Computed values

Formula  System  Method  Remark  Result
a-InZnO (In:Zn = 5:1)  In atom (with a share of the trapped electrons; neighbours O at 2.11, 2.18 and 2.20 Å; nearest metal Zn at 2.90 Å; 1.57 Å from the defect) at an O vacancy (charge 0; the missing O was bonded to 2 In and 2 Zn; nearest metals In at 1.6 Å, Zn at 1.9 Å, In at 2.2 Å, Zn at 2.7 Å and In at 3.8 Å)  r2SCAN meta-GGA  such values missed their lab check, which had only other elements; a learned potential made the glass; it may ionize in a larger cell  C_Q (e²qQ/h) of ¹¹⁵In -125 MHz; η_Q 0.81
amorphous InGaZnO4 (cooled at 3 K/ps)  In atom (with a share of the trapped electrons; neighbours O at 2.22, 2.22, 2.25, 2.50 and 2.58 Å; nearest metal In at 2.86 Å; 1.9 Å from the defect) at an O vacancy (charge 0; the missing O was bonded to 2 In and 2 Zn; nearest metals In at 1.9 Å, In at 1.9 Å, Zn at 2.2 Å, Zn at 2.3 Å and Ga at 3.4 Å)  r2SCAN meta-GGA  such values missed their lab check, which had only other elements; a learned potential made the glass; the sign means little, as η is near 1  C_Q (e²qQ/h) of ¹¹⁵In -285 MHz; η_Q 1
a-InGaO (In:Ga = 1:1)  In atom (neighbours O at 2.05, 2.06, 2.08, 2.21 and 2.35 Å; nearest metal In at 3.01 Å; 2.61 Å from the defect) at interstitial H (charge +1; as a hydroxyl; nearest metals In at 2.6 Å, In at 2.6 Å, In at 3.0 Å, In at 3.4 Å and In at 3.4 Å)  LAK on r2SCAN geometries  such values missed their lab check, which had only other elements; a learned potential made the glass  C_Q (e²qQ/h) of ¹¹⁵In 304 MHz; η_Q 0.60
amorphous phase of In-Ga-Zn-O with 3:1:1 cation stoichiometry  In atom (bonded to 5 O at 2.04 to 2.21 Å), defect-free, quenched sample 8  r2SCAN with semicore states  such values missed their lab check, which had only other elements; a learned potential made the glass  C_Q (e²qQ/h) of ¹¹⁵In 93 MHz
a-InGaO (In:Ga = 2:1)  In atom (bonded to 5 O; 2.86 Å from the defect) at an O vacancy holding two H (charge +2; as one H on metal and a hydroxyl; the missing O was bonded to 2 In and 2 Ga; nearest metals Ga at 1.9 Å, In at 2.2 Å, In at 2.3 Å, Ga at 3.3 Å and Ga at 3.5 Å)  r2SCAN meta-GGA  such values missed their lab check, which had only other elements; a learned potential made the glass  C_Q (e²qQ/h) of ¹¹⁵In -159 MHz; η_Q 0.19
amorphous phase of In-Ga-Zn-O with 1:4:1 cation stoichiometry  In atom (bonded to 5 O at 2.06 to 2.26 Å), defect-free, quenched sample 5  r2SCAN with semicore states  such values missed their lab check, which had only other elements; a learned potential made the glass  C_Q (e²qQ/h) of ¹¹⁵In 363 MHz
amorphous In-Ga oxide (In:Ga = 3:1)  In atom (bonded to 6 O and 1 H; to 6 O without the defect; 2.43 Å from the defect) at interstitial H (charge -1; as H on metal; nearest metals In at 1.9 Å, In at 1.9 Å, In at 2.4 Å, In at 3.1 Å and In at 3.2 Å)  r2SCAN meta-GGA  such values missed their lab check, which had only other elements; a learned potential made the glass; usually not the lowest form at this charge; the sign means little, as η is near 1  C_Q (e²qQ/h) of ¹¹⁵In -224 MHz; η_Q 0.97
amorphous In-Ga-Zn oxide (In:Ga:Zn = 2:1:2)  In atom (bonded to 5 O at 2.05 to 2.29 Å), defect-free, quenched sample 5  LAK on r2SCAN geometries  such values missed their lab check, which had only other elements; a learned potential made the glass  C_Q (e²qQ/h) of ¹¹⁵In 222 MHz
non-crystalline In2O3  In atom (with a share of the trapped electrons; neighbours O at 2.16, 2.16, 2.26, 2.37 and 2.58 Å; nearest metal In at 2.86 Å; 3.84 Å from the defect) at interstitial H (charge -1; as a hydroxyl; nearest metals In at 2.4 Å, In at 2.5 Å, In at 2.7 Å, In at 2.9 Å and In at 2.9 Å)  LAK on r2SCAN geometries  such values missed their lab check, which had only other elements; a learned potential made the glass; it may ionize in a larger cell; metals trap two of the electrons, and in HSE06 such forms are almost never as stable as charge +1; includes a lasting rearrangement of the glass  C_Q (e²qQ/h) of ¹¹⁵In 229 MHz; η_Q 0.27
amorphous In-Zn oxide (In:Zn = 2:1)  In atom (with a share of the trapped electrons; neighbours O at 2.09, 2.15, 2.21 and 2.34 Å; nearest metal Zn at 2.93 Å; 2.01 Å from the defect) at an O vacancy (charge 0; the missing O was bonded to 4 In; nearest metals In at 2.0 Å, In at 2.0 Å, In at 2.5 Å, In at 2.6 Å and In at 3.3 Å)  LAK on r2SCAN geometries  such values missed their lab check, which had only other elements; a learned potential made the glass; it may ionize in a larger cell; includes a lasting rearrangement of the glass  C_Q (e²qQ/h) of ¹¹⁵In 118 MHz; η_Q 0.75
amorphous phase of In-Ga-Zn-O with 3:2:1 cation stoichiometry  In atom (bonded to 5 O; 3.73 Å from the defect) at an O vacancy holding one H (charge -1; as H on metal; the missing O was bonded to 2 In, 1 Ga and 1 Zn; nearest metals Zn at 1.8 Å, Ga at 2.0 Å, In at 2.2 Å, In at 2.6 Å and In at 3.3 Å)  r2SCAN meta-GGA  such values missed their lab check, which had only other elements; a learned potential made the glass; it may ionize in a larger cell; metals trap two of the electrons, and in HSE06 such forms are almost never as stable as charge +1; includes a lasting rearrangement of the glass; the sign means little, as η is near 1  C_Q (e²qQ/h) of ¹¹⁵In 241 MHz; η_Q 0.99
a-InZnO (In:Zn = 1:2)  In atom (bonded to 6 O at 2.14 to 2.24 Å), defect-free, quenched sample 5  r2SCAN with semicore states  such values missed their lab check, which had only other elements; a learned potential made the glass  C_Q (e²qQ/h) of ¹¹⁵In -157 MHz
amorphous phase of In-Ga-Zn-O with 2:1:3 cation stoichiometry  In atom (bonded to 6 O; 2.50 Å from the defect) at interstitial H (charge -1; as a hydroxyl; nearest metals In at 2.5 Å, In at 2.5 Å, Zn at 2.9 Å, In at 2.9 Å and Zn at 3.0 Å)  HSE06 on r2SCAN geometries  such values missed their lab check, which had only other elements; a learned potential made the glass; metals trap two of the electrons, and in HSE06 such forms are almost never as stable as charge +1; includes a lasting rearrangement of the glass  C_Q (e²qQ/h) of ¹¹⁵In 162 MHz
amorphous In-Ga-Zn oxide (In:Ga:Zn = 1:3:6)  In atom (bonded to 5 O; 3.96 Å from the defect) at an O vacancy with one H 2.9 Å away (charge -1; as H on metal; the missing O was bonded to 1 Ga and 2 Zn; the metals nearest to the vacant site are Ga at 1.5 Å, Zn at 1.7 Å, Zn at 1.8 Å, Zn at 2.7 Å and Ga at 3.3 Å)  HSE06 on r2SCAN geometries  such values missed their lab check, which had only other elements; a learned potential made the glass; metals trap two of the electrons, and in HSE06 such forms are almost never as stable as charge +1  C_Q (e²qQ/h) of ¹¹⁵In 205 MHz
amorphous phase of In-Ga-Zn-O with 2:3:1 cation stoichiometry  In atom (bonded to 6 O; 3.84 Å from the defect) at an O vacancy with one H 2.9 Å away (charge -1; as H on metal; the missing O was bonded to 2 In and 2 Ga; the metals nearest to the vacant site are Zn at 0.9 Å, In at 2.2 Å, In at 2.4 Å, Ga at 2.6 Å and Zn at 3.4 Å)  r2SCAN meta-GGA  such values missed their lab check, which had only other elements; a learned potential made the glass; metals trap two of the electrons, and in HSE06 such forms are almost never as stable as charge +1  C_Q (e²qQ/h) of ¹¹⁵In -258 MHz; η_Q 0.29
amorphous phase of In-Ga-Zn-O with 1:2:1 cation stoichiometry  In atom (bonded to 6 O; to 5 O without the defect; 2.96 Å from the defect) at interstitial H (charge -1; as H on metal; nearest metals Ga at 1.6 Å, Ga at 1.8 Å, Ga at 2.8 Å, In at 3.0 Å and Ga at 3.2 Å)  LAK on r2SCAN geometries  such values missed their lab check, which had only other elements; a learned potential made the glass; usually not the lowest form at this charge; the sign means little, as η is near 1  C_Q (e²qQ/h) of ¹¹⁵In -238 MHz
amorphous phase of In-Ga-Zn-O with 4:2:3 cation stoichiometry  In atom (bonded to 5 O; 3.05 Å from the defect) at an O vacancy holding one H (charge -1; as H on metal; the missing O was bonded to 1 In, 1 Ga and 2 Zn; nearest metals Zn at 1.6 Å, Ga at 1.7 Å, Zn at 2.0 Å, In at 2.6 Å and Zn at 3.2 Å)  r2SCAN meta-GGA  such values missed their lab check, which had only other elements; a learned potential made the glass; it may ionize in a larger cell; metals trap two of the electrons, and in HSE06 such forms are almost never as stable as charge +1  C_Q (e²qQ/h) of ¹¹⁵In 202 MHz; η_Q 0.40
amorphous In-Ga-Zn oxide (In:Ga:Zn = 3:1:2)  In atom (bonded to 6 O; 3.91 Å from the defect) at an O vacancy (charge +2; the missing O was bonded to 2 In, 1 Ga and 1 Zn; nearest metals In at 2.0 Å, Ga at 2.1 Å, In at 2.6 Å, Zn at 2.8 Å and Zn at 3.2 Å)  LAK on r2SCAN geometries  such values missed their lab check, which had only other elements; a learned potential made the glass; includes a lasting rearrangement of the glass  C_Q (e²qQ/h) of ¹¹⁵In 119 MHz
amorphous phase of In-Ga-Zn-O with 5:1:6 cation stoichiometry  In atom (bonded to 5 O at 2.05 to 2.39 Å), defect-free, quenched sample 6  r2SCAN with semicore states  such values missed their lab check, which had only other elements; a learned potential made the glass  C_Q (e²qQ/h) of ¹¹⁵In -141 MHz
a-InZnO (In:Zn = 1:1)  In atom (bonded to 5 O; 3.75 Å from the defect) at an O vacancy holding one H (charge +1; as H on metal; the missing O was bonded to 1 In and 3 Zn; nearest metals In at 1.8 Å, Zn at 2.1 Å, Zn at 2.3 Å, Zn at 3.1 Å and Zn at 3.3 Å)  HSE06 on r2SCAN geometries  such values missed their lab check, which had only other elements; a learned potential made the glass; includes a lasting rearrangement of the glass  C_Q (e²qQ/h) of ¹¹⁵In -90 MHz
a-InGaO (In:Ga = 1:2)  In atom (bonded to 6 O; 3.43 Å from the defect) at interstitial H (charge -1; as a hydroxyl; nearest metals Ga at 2.5 Å, In at 2.7 Å, Ga at 2.8 Å, Ga at 3.0 Å and In at 3.1 Å)  HSE06 on r2SCAN geometries  such values missed their lab check, which had only other elements; a learned potential made the glass; metals trap two of the electrons, and in HSE06 such forms are almost never as stable as charge +1  C_Q (e²qQ/h) of ¹¹⁵In 303 MHz
amorphous phase of In-Ga-Zn-O with 5:1:3 cation stoichiometry  In atom (bonded to 6 O; 3.91 Å from the defect) at an O vacancy holding one H (charge -1; as H on metal; the missing O was bonded to 2 In and 2 Zn; nearest metals In at 1.7 Å, In at 2.0 Å, Zn at 2.3 Å, Zn at 2.9 Å and Ga at 3.6 Å)  HSE06 on r2SCAN geometries  such values missed their lab check, which had only other elements; a learned potential made the glass; it may ionize in a larger cell; metals trap two of the electrons, and in HSE06 such forms are almost never as stable as charge +1  C_Q (e²qQ/h) of ¹¹⁵In -217 MHz
a-InZnO (In:Zn = 1:5)  In atom (bonded to 4 O; to 5 O without the defect; 2.54 Å from the defect) at an O vacancy (charge 0; the missing O was bonded to 2 In and 2 Zn; nearest metals In at 1.2 Å, Zn at 2.0 Å, In at 2.5 Å, Zn at 2.7 Å and Zn at 3.6 Å)  HSE06 on r2SCAN geometries  such values missed their lab check, which had only other elements; a learned potential made the glass  C_Q (e²qQ/h) of ¹¹⁵In -256 MHz